| compound | case | method | result |
|---|---|---|---|
| hydroxylated α-cristobalite SiO$_{2}$(101) (single silanols, 4.9 OH/nm²) | reaction O-H* + Ge(OMe)4 → O-Ge(OMe)3* + MeOH (first ligand exchange), 1.63 nm² cell | r2SCAN+rVV10 | final-state Ge–O bond length (new bond) 1.74 Å |
| Ge(100)-2×1 with each dimer capped by one OH and one H and all OH aligned along one side of the row | etch step (*Ge)2(*GeH)Ge(OH) + H2O(g) → (*Ge)2Ge(OH)2 + *GeH2 (H2O breaking the Ge-Ge dimer bond), at the Ge that starts bonded to O at 1.80, Ge at 2.44, Ge at 2.45 and Ge at 2.51 Å, whose 2.51 Å bond breaks, 1.28 nm² cell | r2SCAN+rVV10 | product Ge-O bond length (new bond) 1.79 Å; product Ge-H bond length (new bond) 1.53 Å |